Calculated properties

dissociation of adsorbed H2O2 into 2 adsorbed OH on Rh(111) at a Cp precoverage of 1.9 nm⁻², lateral cell area: 1.57 nm² | RPBE//rev-vdW-DF2 | activation energy (Ea) relative to the adsorbed reactant state: 0.04 eV | reverse barrier referenced to the products adsorbed separately: 2.48 eV
the reaction Ir(hfac)(CO)2* → Ir(hfac)(CO)* + CO* on Ir(111) precovered with 5.0 O per nm², 1.61 nm² cell, hfac: hexafluoroacetylacetonate | RPBE//rev-vdW-DF2 | activation energy (Ea) relative to the adsorbed reactant state: 0.34 eV | TS energy vs. gas-phase reactant: 0.16 eV | ETS(covered) − ETS(clean), both relative to the gas phase: 0.01 eV
SiH(CH3)3* → Si(CH3)3* + H* on Mo(110) precovered with 7.1 CH3/nm², lateral cell area: 1.12 nm² | rev-vdW-DF2 (remark: this method missed its lab check on clean surfaces' barriers) | activation energy (Ea) relative to the adsorbed reactant state: 0.49 eV
Ru(acac)3* → Ru(CH3C(O)CHC(CH2)O)(acac)2* + H* step on ruthenium (10-15) bearing 4.1 adsorbed CH3 per nm², 1.69 nm² cell, acac: acetylacetonate | rev-vdW-DF2 (remark: this method missed its lab check on clean surfaces' barriers) | activation energy (Ea) relative to the adsorbed reactant state: 0.83 eV | ETS(covered) − ETS(clean), both relative to the gas phase: 2.79 eV